Formula & Space group & Case & Functional & Remark & Result \\
\hline
BaAgPSe$_{4}$ & I$\bar{4}$, no. 82 & - & BLYP & doubtful & hole mass (harmonic mean over directions) 1.952 m_e \\
CuRhSnSe4 & Imma & - & r2SCAN meta-GGA & - & hole mass (harmonic mean over directions) 0.741 m_e \\
C$_{3}$H$_{9}$ClSi & P2$_{1}$/m, no. 11 & at 8 GPa & r2SCAN+D3(BJ)-ATM & - & hole mass (harmonic mean over directions) 1.293 m_e \\
HfWO$_{5}$ & C2/m, no. 12 & +0.5% uniaxial strain along [001] & r2SCAN meta-GGA & - & hole mass (harmonic mean over directions) 2.149 m_e; energy relative to the unstrained cell 0.156 meV/atom; uniaxial stress, positive in tension 0.758 GPa \\
C24H56BiI9N4 & P-1 & - & HSE06 hybrid DFT & doubtful: the cell may not be fully relaxed & hole mass (harmonic mean over directions) 3.073 m_e \\
SrCaTiO4 & Cmcm & - & GGA-PBEsol & doubtful & hole mass (harmonic mean over directions) 1.370 m_e \\
MgYNO & Pca2$_{1}$, no. 29 & - & mBJ & doubtful & hole mass (harmonic mean over directions) 0.537 m_e \\
KTlBr$_{2}$ & R$\bar{3}$m, no. 166 & - & N12 & - & hole mass (harmonic mean over directions) 1.181 m_e; shear modulus (Hill average) 7.27 GPa; Young's modulus (Hill average) 18.82 GPa; elastic constant C11 24.27 GPa; elastic constant C12 9.27 GPa \\
BaAl$_{2}$TiO$_{6}$ & P4/mmm, no. 123 & - & r2SCAN meta-GGA & doubtful & hole mass (harmonic mean over directions) 1.891 m_e \\
Cs$_{5}$LiSbAs & R3m, no. 160 & - & GGA-PBEsol & - & hole mass (harmonic mean over directions) 0.931 m_e \\
Sb$_{3}$N$_{5}$ & C2/c, no. 15 & - & r2SCAN meta-GGA & doubtful: the gap is so narrow that the bands may be inverted & hole mass (harmonic mean over directions) 0.294 m_e \\
Sn$_{4}$GeTe$_{5}$ & I4, no. 79 & - & r2SCAN meta-GGA & - & hole mass (harmonic mean over directions) 0.113 m_e \\
CN$_{2}$OSe$_{2}$ & P2$_{1}$2$_{1}$2$_{1}$, no. 19 & at 4 GPa & r2SCAN+D3(BJ) & - & hole mass (harmonic mean over directions) 1.955 m_e \\
CuAgAl$_{2}$S$_{3}$Te & Cm, no. 8 & - & MS2 & doubtful & hole mass (harmonic mean over directions) 0.649 m_e \\
In4Ga3AlP8 & P-4m2 & - & GGA-PBEsol & - & hole mass (harmonic mean over directions) 0.186 m_e; median energy of the optical transitions 4.192 eV \\
Sr$_{2}$SnGeO$_{6}$ & C2/m, no. 12 & - & r2SCAN-L & doubtful & hole mass (harmonic mean over directions) 1.197 m_e \\